We ran DD-PBE0 + transition-state theory with r²SCAN prefactors on H interstitial in low-density amorphous InGaZnO4 (5.53 g/cm³) (S5 (168-atom structural model)) (remark: a learned potential made the glass; the activation energy is too high, to judge by measurements) and found that its log10 D (cm²/s) at 100 °C, EF at the CBM, with trapping in charge state -1 is -22.7, its log10 D (cm²/s) at 200 °C, EF at the CBM, with trapping in charge state -1 is -18.2, its log10 D (cm²/s) at 300 °C, EF at the CBM, with trapping in charge state -1 is -15.3 and its log10 D (cm²/s) at 400 °C, EF at the CBM, with trapping in charge state -1 is -13.3.